KAgCdS2 (P2/c)
functional: HSE06
unit cell dimension a: 7.140 Å
unit cell dimension b: 5.746 Å
lattice parameter c: 6.940 Å

orthorhombic Al₆Cu₃Ni₂Co (Cmmm, No. 65), iron dopant on a nickel site, 1 of 4 replaced
functional: PBEsol
unit cell dimension a: 5.898 Å
unit cell dimension b: 17.27 Å
lattice parameter c: 2.867 Å
avg. dopant–NN distance (8 neighbors): 2.476 Å
relative change in volume per atom: -0.134 %

tetragonal In (I4/mmm, No. 139), substitutional niobium atom, 1 of 32 replaced
functional: r2SCAN
remark: doubtful: the k-mesh, or the interpolation on it, may be too coarse
unit cell dimension a: 3.210 Å
lattice parameter c: 4.953 Å

monoclinic Zr₆Ba₂O₁₃ (C2/m, No. 12)
functional: r2SCAN
unit cell dimension a: 15.77 Å
unit cell dimension b: 4.173 Å
lattice parameter c: 9.808 Å